First-principles data

formula & symmetry & system & method & remark & result \\
\hline
amorphous Ga-Zn oxide (Ga:Zn = 5:1) & - & O atom (bonded to 3 Ga; 2.74 Å from the defect) at an O vacancy holding two H (charge +2; as one H on metal and a hydroxyl; the missing O was bonded to 3 Ga; nearest metals Ga at 1.8 Å, Ga at 1.8 Å, Ga at 2.5 Å, Ga at 3.3 Å and Ga at 3.4 Å) & r2SCAN meta-GGA & such values missed their lab check; a learned potential made the glass & ¹⁷O QCC (C_Q) 5.10 MHz; EFG tensor asymmetry 0.51 \\
zircon (ZrSiO$_{4}$) & - & phosphorus dopant on a silicon site complexed with a hydrogen interstitial, charge -1, spin 1/2, about C1 symmetry, nucleus: Zr with 8 O at 2.20 to 2.36 Å, with the most spin & PBEsol on HSE06 geometries & hardly checked against measurements for such a metal; this charge is never the stable one; much of the isotropic part may be the PAW potential's error; the isotropic part is numerically unsure by about 3 MHz; the orbital term is left out, and may be large; the isotropic part lacks core polarization & isotropic hyperfine parameter a for zirconium-91 87.9 MHz \\
α-cristobalite SiO2(101) with 4.9 F per nm², then modified (O replaced by 2 F: 3.7 per nm²) & - & recoil ejection of OSiF3 from the surface, kick along the outward normal to the group OSiF3 as a whole, which has 1 O-Si bond to the surface and whose O lies 2.54 Å below the highest atom, 1.63 nm² cell at 0 K & r²SCAN molecular dynamics & not checked against measurements & outward E$_{kin}$ of OSiF$_{3}$ after escape (estimate for 13.1 eV recoil) 0.44 eV; outward E$_{kin}$ of OSiF$_{3}$ after escape (estimate for 13.81 eV recoil) 1.98 eV; outward E$_{kin}$ of OSiF$_{3}$ after escape (estimate for 14.57 eV recoil) 2.89 eV \\
zircon-type hafnium orthosilicate & - & fluorine dopant on an oxygen site complexed with an yttrium dopant on a hafnium site, charge -1, spin 1/2, about Cs symmetry, nucleus: F with 1 Si at 1.95 Å, 1 Hf at 2.34 Å and 1 Y at 2.34 Å, part of the defect, 1.95 Å from the atom with the most spin & PBEsol on HSE06 geometries & this charge is never the stable one & spin-up minus spin-down electron count in the atom's Voronoi cell 0.000 electrons \\
P63mc InN containing 2.0×10²¹ cm⁻³ of Se_N substitutional defects (6.25% of N sites) & - & periodic array of neutral dopants, at the undoped r2SCAN lattice, no spin-orbit coupling & HSE06 on r²SCAN geometries & not checked against measurements & Fermi velocity relative to that of the undoped band, corrected for supercell zone folding 1.01; Bloch character of the unfolded band at the Fermi energy 89 %; Se character of the band at the Fermi surface 1.6 %; projected weight of the undoped band on the atom to be replaced, at the Fermi surface 3.8 % \\
germanium & No. 227 & sodium interstitial at the 90° Shockley partial, Burgers vector 1/6⟨112⟩, line along ⟨110⟩, glide plane (111), core structure: glide set, with the double-period reconstruction, one defect per 16.1 Å of line & dielectric-dependent r²SCAN hybrid on r²SCAN geometries & the same calculation in r2SCAN missed its lab check in Si; an electronic state is unsure & segregation energy to the dislocation for charge state +1, sign chosen so that positive means attraction 1.04 eV \\
Al-substituted m-phase Hf$_{0.25}$Zr$_{0.75}$O$_{2}$ (P21/c) with an Al cation fraction of 6.25% and a compensating O-vacancy fraction of 1.56% & - & stress-free, one quasi-random Zr23Hf7Al2O63 cell & r²SCAN+rVV10 & not checked against measurements & minimum pseudocubic lattice parameter 5.125 Å; intermediate edge length of the pseudocubic cell 5.164 Å; largest pseudocubic lattice parameter 5.304 Å \\
amorphous oxide of In and Ga in the atomic ratio 1:2 & - & Ga atom (bonded to 4 O; 3.63 Å from the defect) at an O vacancy holding one H (charge -1; as H on metal; the missing O was bonded to 2 Ga; nearest metals Ga at 1.4 Å, Ga at 1.7 Å, Ga at 2.6 Å, In at 2.9 Å and In at 3.5 Å) & r2SCAN meta-GGA & not checked against measurements; a learned potential made the glass; metals trap two of the electrons, and in HSE06 such forms are almost never as stable as charge +1; without the cell's charged background, about 0.2 eV higher per unit of positive charge; with the core hole its sign may differ & initial-state Ga 1s core-level binding energy shift relative to the Ga average in the defect-free film 0.43 eV; initial-state ΔBE(Ga 1s) vs. the same atom without the defect 0.08 eV \\
clean bixbyite In$_{2}$O$_{3}$(111) & - & ligand transfer O* + NbCl5 → O-NbCl4* + Cl*, which hands Cl to a top In atom (originally bonded to 5 O), 1.78 nm² cell & HSE06-D3(BJ)//r²SCAN+rVV10 & not checked against measurements; a halogen has also taken the site of a surface O & reaction energy from the separated reactants to the product, at the best site found -3.85 eV \\
monoclinic hafnium dioxide & No. 14 & lanthanum dopant on a hafnium site complexed with a zirconium dopant on a hafnium site, net spin 2 μB at charge +1 and 1 μB at charge 0 & HSE06 hybrid DFT & from an extrapolated curve; such barriers missed their lab check, and real ones can be far lower & classical electron capture barrier at charge +1 from the configuration coordinate diagram 2.49 eV \\
BAs (F-43m) at 3.12% Te occupancy of the As site (1.1×10²¹ Te atoms per cm³) & - & periodic array of neutral dopants, at the undoped r2SCAN lattice, no spin-orbit coupling & r2SCAN meta-GGA & the same calculation in HSE06 missed its lab check & Fermi energy E$_{F}$ above the valence-band maximum (VBM) 1.617 eV; optical effective mass of electrons m*$_{opt}$ 0.377 m_0; unscreened Drude plasma energy 2.04 eV \\
amorphous InGaZnO4 & - & Ga atom (with a share of the trapped electrons; neighbours O at 1.92, 1.93 and 1.97 Å; nearest metal Zn at 2.63 Å; 1.55 Å from the defect) at an O vacancy holding one H (charge -1; as H on metal; the missing O was bonded to 1 In, 2 Ga and 1 Zn; nearest metals Ga at 1.5 Å, Zn at 1.7 Å, In at 2.4 Å, Ga at 2.5 Å and Ga at 2.9 Å) & LAK on r²SCAN geometries & such values missed their lab check; a learned potential made the glass; it may ionize in a larger cell; metals trap two of the electrons, and in HSE06 such forms are almost never as stable as charge +1 & ⁷¹Ga quadrupole coupling C_Q (eQV_zz/h) 22.6 MHz; EFG tensor asymmetry 0.84 \\
reaction of Pt(CH$_{3}$)$_{2}$(CO)$_{2}$ with CH$_{3}$OH to form Pt(CH$_{3}$O)(CH$_{3}$)(CO)$_{2}$ and CH$_{4}$ in the gas phase & - & - & PBE0-D3(BJ)//ωB97X-D3(BJ) & the same calculation in ωB97M-V missed its lab check on activation energies & Δ‡H at 298 K (singlet PES, referenced to separated reactants) 153.8 kJ/mol \\
Ta(CH$_{3}$)Cl$_{4}$···In(CH$_{3}$)$_{2}$Cl product complex formed by gas-phase ligand exchange between TaCl$_{5}$ and In(CH$_{3}$)$_{3}$ & - & singlet & PBE0-D3(BJ)//ωB97X-D3(BJ) & not checked against measurements & relative enthalpy at 298 K (vs. separated reactants) -111.3 kJ/mol \\
hafnium zirconate & No. 2 & scandium dopant on a hafnium site, an ordered alloy & DD-RSH-CAM & - & minimum Sc–O interatomic distance in charge state +1 2.06 Å; magnitude of the Sc displacement from its lattice site for defect charge +1 0.21 Å; minimum Sc–O interatomic distance in charge state -1 2.06 Å; magnitude of the Sc displacement from its lattice site for defect charge -1 0.03 Å \\
interstitial oxygen near the interface between amorphous HfO$_{2}$ and the underlying amorphous InGaZnO$_{4}$ & - & 1.6 Å into the amorphous InGaZnO4 from interface 1, bonded to 1 In + 1 O + 1 Zn at charge 0, bonded to 1 Hf + 1 In + 1 Zn at charge -2 & HISS & one site in one model; includes a wider rearrangement of the stack; not converged with the cell's size; the same calculation in HSE06 missed its lab check & effective correlation energy U for defect charge q = -1 -1.01 eV \\